Computed values

Q: What does DFT-r2SCAN give for CaPd2Sn in No. 166 (uniaxial [1-100] strain of +4.5%, laterally clamped)?
A: The density of states within about 0.2 eV of the Fermi level is 0.485 states/eV per atom, the mean Fermi velocity is 7.310 10⁵ m/s, the energy relative to the unstrained cell is 18.96 meV/atom and the uniaxial stress, positive in tension is 6.009 GPa.

Task: estimate the r²SCAN+D3(BJ) result for β-GaS in P63/mmc (+3.6% shear strain between [1-100] and [0001]).
Answer: lowest optical phonon at the zone centre (negative if imaginary) 18.02 cm⁻¹

Q: What does DFT-PBEsol give for GaAl3N4 in No. 215 (+1.5% isotropic strain within the (001) plane)?
A: The energy relative to the unstrained cell is 3.684 meV/atom and the mean in-plane stress, positive in tension is 3.764 GPa.

Q: What does HSE12 give for Rh3Zn in P4/mmm?
A: The theoretical band gap is 0.00 eV.

Q: What does PBEsol on HSE06 bands with spin–orbit coupling give for AlBN2 in Pm?
A: The electron mobility at 300 K (mean over directions) is 145.8 cm²/(V s) and the electron mobility at 300 K (in the strained plane, on average) is 172.7 cm²/(V s).

Q: What does DFT-HSE06 give for InGaAsP in No. 115?
A: The lattice constant a is 4.084 Å, the lattice constant c is 11.63 Å, the density is 4.972 g/cm³, the mean distance to the nearest neighbour is 2.479 Å, the shortest distance from P to its first shell of neighbours is 2.416 Å and the longest distance from P to its first shell of neighbours is 2.546 Å.

Q: What does DFT-HSE06 give for BaScSiF in No. 129 (-0.75% isotropic strain within the (100) plane)?
A: The lowest optical phonon at the zone centre (negative if imaginary) is 62.90 cm⁻¹.

Q: What does WC give for Sc2GaN3 in I4/mmm (+2% biaxial strain in the (001) plane)?
A: The theoretical smallest direct gap is 0.469 eV.

Task: estimate the DFT-HSE06 result for In2AlGaP3As in No. 8 (-1% isotropic strain within the (010) plane).
Answer: theoretical band gap 1.85 eV

Task: estimate the DFT-r2SCAN result for MgPd2Ga in No. 123.
Answer: volume 14.9 Å³ per atom

Task: estimate the DFT-PBEsol result for Sr2Ca4GeO8 in No. 139.
Answer: hole mass (harmonic mean over directions) 1.067 m_e, shear modulus (Hill average) 64.54 GPa, Young's modulus (Hill average) 161.0 GPa, highest zone-centre vibration of the computed cell 551.6 cm⁻¹, energy of mixing from Ca6GeO8 and Sr6GeO8 in the Fm-3m structure 35.24 meV/atom and Poisson's ratio (Hill average) 0.247

Q: What does DFT-PBEsol give for CuSiAsS in R3m?
A: The bulk modulus is 87 GPa.